Formula	Case	Method	r(Si–O_leaving) [angstrom]	Magnitude of the imaginary vibrational frequency [cm⁻¹]	Length of the partially formed Si-O bond [angstrom]	Attack angle relative to the bond to the leaving group [°]
the first transition state in the aqueous cleavage of the Si-O bond of Si(OSiH3)2F-OSiH3 (a cluster model of SiO2) by water (helped by F⁻)	3 further explicit waters, etchant at 1 mol/L, associative path; at this point: Si-O forms	B3LYP-D4/C-PCM	1.620	139	2.321	82
the second transition state in the aqueous cleavage of the Si-O bond of SiF2-O in the ring SiF2O(SiH2O)2 (a cluster model of strained SiO2) by HF2⁻	3 further explicit waters, etchant at 1 mol/L, associative path; at this point: Si-O forms and H transfer	B3LYP-D4/C-PCM	1.717	67	3.116	75